First-principles data

We ran r2SCAN with the RPA's correction on the v_La[0] defect in LaRh2Ge2 in I4/mmm, No. 139 and found that its formation energy of a neutral La vacancy including the random phase approximation correction is 4.31 eV.